Crystal; Space group; System; Functional; Theoretical largest spacing between adjacent energy levels near the Fermi level [eV]; Theoretical energy gap between occupied and unoccupied states [eV]; expt.
Ge1 N4 Si2; #11; -; PBE0@PBE; 5.995; 5.995; -
O1 Zn1; #216; -; LDA; 0.706; 0.706; band gap 3.27 eV (zinc blende)
C2 Si1 Ti1; #186; Sb atom occupying a Si lattice site, 12.5% Sb substitution; GGA-PBE; 1.017; 0.000; -
Ge3 N8 Si3; #9; -; PBE+D3(BJ); 3.498; 3.498; -